Calculated properties

Q: What does HSE06 give for monoclinic NbScSr2O6 in P2_1/c?
A: The theoretical direct band gap is 4.61 eV and the theoretical band gap with SOC is 4.57 eV.